DFT results

compound, symmetry, method, result
CaPd₄Ga₈, I4/mmm, DFT (r2SCAN), Pd 4d electron count per atom (filled states) 9.3; occupied Pd 4d band center relative to the Fermi level -3.86 eV; Ga 4s electron count per atom (filled states) 1.1; occupied Ga 4s band center relative to the Fermi level -6.80 eV; Ga 4p electron count per atom (filled states) 2.2; occupied Ga 4p band center relative to the Fermi level -4.02 eV
C11H11BrN2O2S, P-1, r2SCAN+rVV10, C 2p electron count per atom (filled states) 2.6; centre of gravity of the occupied C 2p states with respect to the top of the valence band -5.88 eV; H 1s electron count per atom (filled states) 0.6; centre of gravity of the occupied H 1s states with respect to the top of the valence band -6.52 eV; O 2p electron count per atom (filled states) 4.1; centre of gravity of the occupied O 2p states with respect to the top of the valence band -5.50 eV
Ba2CuIrO6, I4/mmm, r2SCAN+U, Ba 5p electron count per atom (filled states) 5.9; centre of gravity of the occupied Ba 5p states with respect to the top of the valence band -10.86 eV; Cu 3d electron count per atom (filled states) 9.1; centre of gravity of the occupied Cu 3d states with respect to the top of the valence band -4.25 eV; Ir 5d electron count per atom (filled states) 6.1; centre of gravity of the occupied Ir 5d states with respect to the top of the valence band -4.97 eV
TmRhGe, Pnma, DFT (r2SCAN), Ge 4p electron count per atom (filled states) 2.9; occupied Ge 4p band center relative to the Fermi level -3.29 eV
Ca₂Pt₄Zn₃In, P4̄m2, DFT (r2SCAN), In 5p electron count per atom (filled states) 2.5; occupied In 5p band center relative to the Fermi level -3.62 eV
V₁₂NiSn₃, Pmmm, DFT (r2SCAN), V 3d electron count per atom (filled states) 4.0; occupied V 3d band center relative to the Fermi level -1.56 eV; Ni 3d electron count per atom (filled states) 8.7; occupied Ni 3d band center relative to the Fermi level -2.27 eV; Sn 5s electron count per atom (filled states) 1.3; occupied Sn 5s band center relative to the Fermi level -8.69 eV
C13H11N3O, P-1, r2SCAN+rVV10, C 2p electron count per atom (filled states) 2.7; centre of gravity of the occupied C 2p states with respect to the top of the valence band -4.88 eV; H 1s electron count per atom (filled states) 0.7; centre of gravity of the occupied H 1s states with respect to the top of the valence band -5.31 eV; O 2p electron count per atom (filled states) 4.7; centre of gravity of the occupied O 2p states with respect to the top of the valence band -3.22 eV
Y₂BiPaO₈, P2/m, DFT (r2SCAN), Pa 6d electron count per atom (filled states) 1.5; centre of gravity of the occupied Pa 6d states with respect to the top of the valence band -3.26 eV; Pa 5f electron count per atom (filled states) 1.5; centre of gravity of the occupied Pa 5f states with respect to the top of the valence band -1.62 eV; O 2p electron count per atom (filled states) 4.8; centre of gravity of the occupied O 2p states with respect to the top of the valence band -2.01 eV